crystal	system	functional	remark	result
S in place of one Nb atom 4.6 Å below the Nb(110) surface	-	rev-vdW-DF2	this method missed its lab check on pure metals	formation energy of substitutional S on the Nb site relative to H2S(g) − H2(g) and Nb(s) -0.67 eV
H3NSO3 in aqueous solution	singlet, protonated at amide N; ligand, in any protonation state: sulfamate	B3LYP-D4/C-PCM with no outer waters	-	harmonic frequency of the highest-energy normal mode 3493 cm^-1
gas-phase oxidative insertion of Rh(acac) into H2 to give RhH2(acac)	acac: acetylacetonate	transition-state theory with Eckart tunneling on ωB97M-V//ωB97X-D3(BJ)	this method missed its lab check on rates; in ωB97M-V at 300 °C it's limited by collisions, so only an upper bound; a ground state's spin is unsure; a lower saddle may exist; needs a change of spin, so may be far slower; overstated, as the saddle lies below the reactants; may be far slower at low pressure	base-10 logarithm of the bimolecular rate constant in cm³ molecule⁻¹ s⁻¹ for the singlet path at 100 °C in the high-pressure limit -8.8; base-10 logarithm of the bimolecular rate constant in cm³ molecule⁻¹ s⁻¹ for the singlet path at 200 °C in the high-pressure limit -8.8; base-10 logarithm of the bimolecular rate constant in cm³ molecule⁻¹ s⁻¹ for the singlet path at 300 °C in the high-pressure limit -8.8; base-10 logarithm of the bimolecular rate constant in cm³ molecule⁻¹ s⁻¹ for the singlet path at 400 °C in the high-pressure limit -8.9
Rh Σ5 (001) twist GB (fcc) with S	1 solute atom per 0.72 nm²	RPBE	only its sign in r2SCAN was checked against measurements	free-surface minus interface segregation energy per solute atom (Rice-Wang, negative = embrittling), with the solute at its as-cleaved surface site -1.98 eV